[DFT-PBEsol] RbCs2I3 (I4/mmm), neutral Rb_Cs center, supercell of 30 atoms: mean outward NN displacement Δr around the defect = -0.088 Å, largest atomic shift in the host crystal = 0.100 Å
[DFT-PBEsol] ordered GaP0.2As0.8 (Cm), neutral P_As center (site 4 of 4), supercell of 30 atoms: mean outward NN displacement Δr around the defect = -0.066 Å, largest atomic shift in the host crystal = 0.067 Å
[DFT-PBE] CuZrSiAs (P4/nmm), neutral Va_As center, supercell of 32 atoms: mean outward NN displacement Δr around the defect = -0.052 Å, largest atomic shift in the host crystal = 0.140 Å
[DFT-PBEsol] ordered Mo3Ga0.5Al0.5 (Pm-3), neutral Va_Al center, supercell of 32 atoms: mean outward NN displacement Δr around the defect = -0.048 Å, largest atomic shift in the host crystal = 0.048 Å
[DFT-PBE] ordered Ga0.8Al0.2Sb (Cm), neutral Sb_Ga center (site 3 of 4), supercell of 30 atoms: mean outward NN displacement Δr around the defect = 0.251 Å, largest atomic shift in the host crystal = 0.274 Å
[DFT-PBEsol] ordered Sn0.5Ge0.5 (P63mc), neutral Ge_Sn center, supercell of 36 atoms: mean outward NN displacement Δr around the defect = -0.134 Å, largest atomic shift in the host crystal = 0.142 Å
[DFT-PBEsol] ordered In0.4Ga0.6P0.2As0.8 (Cm), neutral As_In center (next to 1 As and 3 P), supercell of 30 atoms: mean outward NN displacement Δr around the defect = -0.019 Å, largest atomic shift in the host crystal = 0.051 Å
[DFT-PBE] Zr2HfSiO8 (Cmm2), neutral Hf-on-Zr antisite (site 1 of 2), 24-atom cell: mean outward NN displacement Δr around the defect = -0.010 Å, largest atomic shift in the host crystal = 0.015 Å
[DFT-PBEsol] ZrHf3CN3 (Pmm2), neutral Va_N center (site 2 of 3), supercell of 32 atoms: mean outward NN displacement Δr around the defect = 0.063 Å, largest atomic shift in the host crystal = 0.087 Å
[DFT (r2SCAN)] ordered Zr0.4Ti0.6N (C2/m), neutral Zr_Ti center (site 1 of 2), supercell of 30 atoms: mean outward NN displacement Δr around the defect = 0.053 Å, largest atomic shift in the host crystal = 0.053 Å
[DFT (r2SCAN)] PbGe2SeTe2 (P3m1), neutral Se_Te center (6-fold site), supercell of 24 atoms: mean outward NN displacement Δr around the defect = -0.069 Å, largest atomic shift in the host crystal = 0.133 Å
[DFT-PBEsol] B2 TiZn (Pm-3m), neutral Zn-on-Ti antisite, 32-atom cell: mean outward NN displacement Δr around the defect = -0.034 Å, largest atomic shift in the host crystal = 0.040 Å
[DFT-PBEsol] ordered Zr0.5Ti0.5N (P4/mmm), neutral Va_Ti center, supercell of 32 atoms: mean outward NN displacement Δr around the defect = 0.122 Å, largest atomic shift in the host crystal = 0.122 Å
[PBE+D3(BJ)] Mo4S5Se3 (P3m1), neutral Se vacancy (site 3 of 3), 36-atom cell: mean outward NN displacement Δr around the defect = -0.031 Å, largest atomic shift in the host crystal = 0.032 Å
[DFT-PBE] Hf3ZrNb2N6 (P3m1), neutral Hf vacancy (site 1 of 3), 36-atom cell: mean outward NN displacement Δr around the defect = 0.096 Å, largest atomic shift in the host crystal = 0.174 Å
[DFT-PBEsol] AlGaNAs (P3m1), neutral Ga_N center, supercell of 36 atoms: mean outward NN displacement Δr around the defect = 0.297 Å, largest atomic shift in the host crystal = 0.370 Å